Formula & Functional & Remark & Result \\
\hline
elementary step CHCHCHCHCHC* + * → CHCHCH* + CHCHC* on tetragonal MoSi2(112) with Si termination & optB88-vdW//rev-vdW-DF2 & the same calculation in rev-vdW-DF2 missed its lab check & intrinsic activation energy of the surface step, from the adsorbed reactant 1.51 eV \\
CH2NH* ⟶ CHNH* + H* at the Ni-terminated (100) facet of δ-phase Ni2Si (lattice constants b < a < c) & RPBE//rev-vdW-DF2 & - & intrinsic activation energy of the surface step, from the adsorbed reactant 0.45 eV; transition-state energy referenced to the vapour-phase reactant -0.36 eV \\